Task: estimate the CHGNet 0.3.0 (machine-learned potential) result for Pb3SSe2 [P-3m1, no. 164] (remark: without LO-TO splitting).
Answer: highest-frequency Γ mode without LO–TO splitting 133 cm⁻¹

Q: What does PBE give for PbGeCl4 [R-3m, no. 166] (remark: without LO-TO splitting)?
A: The highest-frequency Γ mode without LO–TO splitting is 181 cm⁻¹.